First-principles data

| Formula | Space group | Method | Result |
|---|---|---|---|
| Cs2EuI4 | I4/mmm | r²SCAN+rVV10 | site moments (Eu) 6.91 μB |
| CsBe2UF8 | R32 | r²SCAN+U | site moments (U) 2.48 μB |
| PaHg3S2Cl6 | C2/m | r²SCAN+rVV10 | site moments (Pa) 0.83 μB |
| NpInCaCl6 | P-31c | r²SCAN+rVV10 | site moments (Np) 3.68 μB |